Computed values

## KPrS$_2$ in R$\bar{3}$m
DFT (PBEsol) results
computed band gap: 0.0 eV

## ordered Ge$_{0.75}$Si$_{0.25}$ in C2/m, ε = +1.5% along [100], all other strain components zero
HSE06@PBE results
computed band gap: 0.8 eV

## Co$_3$Nb$_4$Ni in Amm2
HSE12s results
computed band gap: 0.0 eV

## AlCuZr in Imma, keeping the TiCuAl lattice
hybrid DFT (HSE06) results
computed band gap: 0.0 eV

## B$_2$C$_8$HgN$_8$ in P$\bar{3}$m1, P = 0.5 GPa
rev-vdW-DF2 results
computed band gap: 4.4 eV

## Bi3GaS3Te3 in Pm
r2SCANh results
computed band gap: 1.1 eV

## UCdO4 in Cmmm, +2.4% uniaxial strain along [001], other dimensions held
PBEsol+U+SOC results
computed band gap: 2.3 eV

## Ta4RhFe3 in P4/mmm, +2.25% shear strain between [100] and [001]
hybrid DFT (HSE06) results
computed band gap: 0.0 eV

## Ge$_3$SeTe$_2$ in Immm
hybrid DFT (HSE06) results
computed band gap: 0.4 eV

## CsCrSb2S7 in C2, spins parallel
PBEsol+U results
computed band gap: 1.2 eV

## AlAu$_2$ in P6$_3$/mmc
DFT (PBEsol) results
computed band gap: 0.0 eV
observed: AlAu2 (phase not stated): band gap 0 eV (metallic, no gap)

## C$_8$H$_7$BrO$_2$ in P$\bar{1}$, under biaxial strain of -1% in the (001) plane
DFT (LDA) results
computed band gap: 2.2 eV

## chalcopyrite zinc silicon arsenide
HSEsol results
computed band gap: 1.7 eV
observed: band gap 1.7 eV (chalcopyrite, 300 K, direct)

## Cl$_3$Si in R$\bar{3}$, P = 0.5 GPa
HSEsol results
computed band gap: 6.2 eV

## C$_3$Sc$_4$ in I$\bar{4}$3d, under biaxial strain of -1.6% in the (110) plane
hybrid DFT (HSE06) results
computed band gap: 0.9 eV

## C$_{16}$H$_8$F$_6$O$_6$S$_2$ in P$\bar{1}$, P = 3 GPa
RS-DDH results
computed band gap: 3.9 eV

## BaO$_6$RuSb in P312
hybrid DFT (HSE06) results
computed band gap: 1.9 eV

## ordered GaAs$_{0.875}$Sb$_{0.125}$ in I$\bar{4}$2m
GW (G0W0 from r2SCAN) results
computed band gap: 1.3 eV

## NiCuAl2 in P4/mmm, +2% biaxial strain in the (001) plane
hybrid DFT (HSE06) results
computed band gap: 0.0 eV

## HfSe$_6$Zr$_2$ in P$\bar{3}$1m, ordered P$\bar{3}$1m structure with 67% unlike-atom pairs
DFT (LDA) results
computed band gap: 0.4 eV

## Fe2Pd in P-3m1
PBEsol+SOC results
computed band gap: 0.0 eV

## CuFePd$_2$ in I4/mmm, ↑↓↑↓ spin order
DFT (r2SCAN) results
computed band gap: 0.0 eV

## Ca$_3$CdO$_4$ in Pmmm
hybrid DFT (HSE06) results
computed band gap: 3.6 eV

## AlCu$_4$Sc$_5$ in P4/mmm, +4.5% [100] uniaxial strain
SG4 results
computed band gap: 0.0 eV

## AsBa$_2$In$_3$Sb$_2$Sr in Amm2, keeping the Na$_3$Ba$_2$SrAsSb$_2$ lattice
DFT (PBEsol) results
computed band gap: 0.0 eV

## C$_8$H$_9$N$_3$O$_2$S$_2$ in P$\bar{1}$
DFT (LDA) results
computed band gap: 2.5 eV

## YScAu2Si2 in P3m1, at 8 GPa
WC results
computed band gap: 0.0 eV

## diphosphorus trisulfide in Pnma
HSE06+D3(BJ) results
computed band gap: 1.4 eV

## InRu$_4$Sc$_5$ in P4/mmm
HSEsol+SOC results
computed band gap: 0.0 eV

## beta-MoGe2 in I4/mmm, +2.4% biaxial strain in the (100) plane, other dimensions held
SG4 results
computed band gap: 0.0 eV
observed: unstrained MoGe2 (phase not stated): band gap 0 eV (metallic, no gap)

## Se$_2$Te in P4$_1$2$_1$2
hybrid DFT (HSE06) results
computed band gap: 1.2 eV

## C$_4$H$_6$N$_4$O$_3$Se$_2$ in P$\bar{1}$, P = 3 GPa
HSE06+D3 results
computed band gap: 4.0 eV